AlGaSe5 (I-4) | DFT (PBEsol) | lowest zone-center optical phonon frequency (negative if imaginary) 83.98 cm-1 | mean clamped-ion dielectric constant 10.81 | long-wavelength refractive index n_∞ averaged over polarisation directions 3.287 | birefringence Δn (n_e − n_o) -0.712
BaCaBeSb2 (Cmc21) | DFT (PBEsol) | lowest zone-center optical phonon frequency (negative if imaginary) 53.84 cm-1
Li2Ba2ZrS5 (C2/m), -1% biaxial strain in the (001) plane | DFT (PBEsol) | lowest zone-center optical phonon frequency (negative if imaginary) 56.90 cm-1
TiSn2S3Se3 (R3) | MACE-MPA-0+D3(BJ) (machine-learned potential) | lowest zone-center optical phonon frequency (negative if imaginary) 58.52 cm-1
Ge3Ga3Sb3SeS2 (P31m) | MACE-MPA-0+D3(BJ) (machine-learned potential) | lowest zone-center optical phonon frequency (negative if imaginary) 33.07 cm-1
Ba2PdCu (R3m) | SevenNet-0 (machine-learned potential) | lowest zone-center optical phonon frequency (negative if imaginary) 37.18 cm-1
Sc4Au3Cd (R-3m), at 3 GPa | r2SCAN meta-GGA | lowest zone-center optical phonon frequency (negative if imaginary) 27.08 cm-1
Li2HfI6 (R-3) | rVV10 | lowest zone-center optical phonon frequency (negative if imaginary) 50.85 cm-1
indium niobate (Pnc2), -2.4% biaxial strain in the (001) plane | DFT (PBEsol) | lowest zone-center optical phonon frequency (negative if imaginary) 124.5 cm-1 | mean clamped-ion dielectric constant 5.264 | long-wavelength refractive index n_∞ averaged over polarisation directions 2.294
HgAs2 (Fmmm) | rev-vdW-DF2 | lowest zone-center optical phonon frequency (negative if imaginary) -72.84 cm-1
magnesium antimonate (C2/m) | SevenNet-l3i5 (machine-learned potential) | lowest zone-center optical phonon frequency (negative if imaginary) -70.50 cm-1
LaLuCu2O2Se2 (P4mm) | DFT (PBEsol) | lowest zone-center optical phonon frequency (negative if imaginary) 54.52 cm-1